Computed values

| Crystal | Symmetry | Case | Theory | Calculated smallest direct gap [eV] |
|---|---|---|---|---|
| AlB5N6 | P-62m | under uniaxial strain of +3% in the [1-100] direction | LDA | 3.623 |
| Ca2TiSnO6 | P4/mmm | - | B3LYP | 4.293 |